{"compound": "Au2ClI", "space_group": "P4mm", "method": "rev-vdW-DF2", "E_f [eV/atom]": -0.03}
{"compound": "C3 Si1 Ta4", "space_group": "P63/mmc", "method": "DFT (PBE)", "remark": "doubtful: it includes the strain energy of another functional's geometry", "E_f [eV/atom]": -0.62}
{"compound": "Cu2 K1 O3 Rb1", "space_group": "R-3m", "method": "DFT (r2SCAN)", "E_f [eV/atom]": -0.84}
{"compound": "Al2 N1 P1 Sr4", "space_group": "Amm2", "method": "DFT (PBE)", "E_f [eV/atom]": -0.38}
{"compound": "Ba1 Pt4 Zr1", "space_group": "F-43m", "method": "DFT (PBE)", "remark": "doubtful: it includes the strain energy of another functional's geometry", "E_f [eV/atom]": -0.51}
{"compound": "Al3 As1 N1 P1", "space_group": "P3m1", "method": "DFT (PBEsol)", "remark": "doubtful: it includes the strain energy of another functional's geometry", "E_f [eV/atom]": -0.53}
{"compound": "Cd1 Mg1 O6 Sn2", "space_group": "R3", "method": "MACE-MPA-0 (machine-learned potential)", "E_f [eV/atom]": -1.91}
{"compound": "Al4 S3 Se1", "space_group": "P-3m1", "system": "P-3m1 atomic arrangement with 0% mixed pairs", "method": "PBE+D3(BJ)", "E_f [eV/atom]": -0.85}
{"compound": "H3 Si1 Zr1", "space_group": "Cmcm", "method": "DFT (PBEsol)", "remark": "doubtful: it includes the strain energy of another functional's geometry", "E_f [eV/atom]": -0.31}
{"compound": "Ba2 O6 Ti1 Zr1", "space_group": "Amm2", "method": "DFT (PBEsol)", "E_f [eV/atom]": -3.30}
{"compound": "K1 Nb1 Se3", "space_group": "R3m", "method": "DFT (PBEsol)", "E_f [eV/atom]": -0.78}
{"compound": "C1 Ge2 Sn1 Ta2", "space_group": "I-4m2", "method": "RPBE", "E_f [eV/atom]": 0.27}
{"compound": "manganese chloride (MnCl2)", "system": "sheet", "method": "rVV10", "remark": "not the ground state", "E_f [eV/atom]": -1.16}
{"compound": "Li2MgIn", "space_group": "Fm-3m", "method": "DFT (PBE)", "E_f [eV/atom]": -0.24}
{"compound": "Ir1 Pt1 Si4 Ti2", "space_group": "Pm", "method": "PET-MAD-S 1.6 (machine-learned potential)", "E_f [eV/atom]": -0.52}
{"compound": "Al1 N1 Ru1", "space_group": "P4/nmm", "method": "optB86b-vdW", "remark": "doubtful: it includes the strain energy of another functional's geometry", "E_f [eV/atom]": 0.25}
{"compound": "rock-salt zinc oxide", "space_group": "Fm-3m", "method": "DFT (LDA)", "E_f [eV/atom]": -1.53, "experimental value": "ZnO (P63mc): formation enthalpy -348.28 kJ/mol, or -1.8048 eV/atom (298.15 K)"}
{"compound": "NbV2Pd5Ni4", "space_group": "Pmmn", "method": "DFT (PBE)", "E_f [eV/atom]": -0.22}
{"compound": "Al3 Ba1 Mn6 Ni2", "space_group": "P6/mmm", "method": "DFT (PBE)", "E_f [eV/atom]": 0.06}
{"compound": "Co1 Fe2 Ni1", "space_group": "P4/mmm", "method": "DFT (PBEsol)", "remark": "doubtful", "E_f [eV/atom]": 0.04}
{"compound": "Ge1 S2 Se2 Sn1", "system": "sheet", "method": "DFT (LDA)", "remark": "doubtful: it includes the strain energy of another functional's geometry", "E_f [eV/atom]": -0.26}
{"compound": "In3AlP2Bi2", "space_group": "R3m", "method": "SCAN", "remark": "doubtful: it includes the strain energy of another functional's geometry", "E_f [eV/atom]": -0.11}
{"compound": "zirconium silicate (ZrSiO4)", "space_group": "F-43m", "method": "DFT (PBE)", "E_f [eV/atom]": -3.04, "experimental value": "ZrSiO4 (zircon, I41/amd): formation enthalpy -2034.2 kJ/mol (298 K)"}
{"compound": "Cs1 I6 Rb1 Sn1", "space_group": "P4/nmm", "method": "MACE-MPA-0 (machine-learned potential)", "E_f [eV/atom]": -1.07}
{"compound": "α-quartz silica", "method": "DFT (r2SCAN)", "E_f [eV/atom]": -3.02, "experimental value": "formation enthalpy -910.7 kJ/mol (alpha quartz, single crystal, 298.15 K)"}
{"compound": "KNN (KNaNb2O6)", "space_group": "R3", "method": "DFT (PBE)", "E_f [eV/atom]": -2.52}
{"compound": "Mg1 O4 Sn3", "space_group": "Cm", "method": "rev-vdW-DF2", "E_f [eV/atom]": -1.59}
{"compound": "S3 Se5 W4", "space_group": "P3m1", "system": "P3m1 atomic arrangement with 10% mixed pairs", "method": "PET-OMAD-S+D3(BJ) (machine-learned potential)", "E_f [eV/atom]": -0.73}
{"compound": "rock-salt titanium carbide", "space_group": "Fm-3m", "method": "DFT (PBEsol)", "E_f [eV/atom]": -0.91, "experimental value": "formation enthalpy -0.95401 eV/atom (NaCl type, 298 K)"}
{"compound": "O6 Sr2 Ti1 Zr1", "space_group": "P4mm", "method": "DFT (PBEsol)", "E_f [eV/atom]": -3.30}
{"compound": "Co2 Ni1 Ru1 Si8", "space_group": "P4/mmm", "method": "SevenNet-l3i5 (machine-learned potential)", "E_f [eV/atom]": -0.44}
{"compound": "Cd1 O4 Sc2", "space_group": "I-4", "method": "DFT (PBE)", "E_f [eV/atom]": -2.61}